Computed values

MACE-MPA-0 (machine-learned potential) gives orthorhombic MoCr₄Ti₂Ta (Pmmm) a volume per atom of 14.2 Å³ per atom. sX-LDA gives trigonal PtSnZrS₆ (P3̄1c) a theoretical energy gap of 1.67 eV. r²SCAN gives ZrAl3-type InPd₃ (+0.5% equibiaxial strain in (001)) an ε⊥ (normal to the (001) plane) of -0.749 %. r²SCAN gives triclinic AuCu₂Ba₄ (P1) (ordered variant in P1) a volume per atom of 39.0 Å³ per atom. DFT-LDA predicts that tetragonal Al₄Cu₅ (I4/mmm) (-2% [100] uniaxial strain) has a D(E) averaged from about 0.2 eV below to about 0.2 eV above EF of 0.324 states/eV per atom. HSE predicts that rhombohedral AlZn₃ScO₆ (R3m) has a volume per atom of 11.3 Å³ per atom. MACE-MPA-0 (machine-learned potential) predicts that hexagonal ScTi₂N (P6₃/mmc) has a bulk modulus B of 125 GPa. r2SCANh predicts that CF-type monocalcium aluminate (-1.5% equibiaxial strain in (001)) has a theoretical energy gap of 6.31 eV. PET-OMat-S (machine-learned potential) predicts that rhombohedral AgPd₂PtMg₄ (R3̄m) has a Hill-averaged shear modulus GH of 18.07 GPa, a polycrystalline Young's modulus (Hill) of 50.75 GPa, a C11 of 144.8 GPa, a C12 of 69.80 GPa, a C13 of 51.20 GPa and a C33 of 158.5 GPa. r²SCAN predicts that trigonal LuY₂La₃O₉ (P3m1) (under biaxial strain of -2.25% in the (101̄0) plane, other dimensions fixed) (remark: doubtful) has a directionally averaged hole effective mass (harmonic mean) of 3.914 m_0. r²SCAN predicts that monoclinic Au₂Rh₃IrLa₄ (Cm) has a theoretical energy gap of 0.00 eV. PET-OMat-S (machine-learned potential) gives Mg2RuFeO6 (R3) (R3 order with 77% unlike pairs) a volume per atom of 10.6 Å³ per atom. HSE06+D3 predicts that triclinic C₁₀H₁₅N₃S₈ (P1) has a theoretical energy gap of 2.56 eV. r2SCAN+rVV10 gives hexagonal Pd₆SiC₂ (P6̄) (at the lattice parameters of Ti₆SiC₂) a D(E) averaged from about 0.2 eV below to about 0.2 eV above EF of 0.258 states/eV per atom. rVV10 gives orthorhombic carbon dioxide (Pbcn) (-0.75% equibiaxial strain in (100)) (remark: doubtful) a directionally averaged hole effective mass (harmonic mean) of 2.981 m_0. r²SCAN gives Ca5Ga4Pb (P4/mmm) a D(E) averaged from about 0.2 eV below to about 0.2 eV above EF of 0.388 states/eV per atom.